Calculated properties

crystal & symmetry & system & method & remark & on-site force constant of Be (in any direction) [eV/Å²] \\
\hline
zinc-blende GeSi & F-43m, No. 216 & Be-on-Ge substitution, ordered model, charge -2 & HSE06 & from a small supercell, whose images affect the defect strongly & 10.0 \\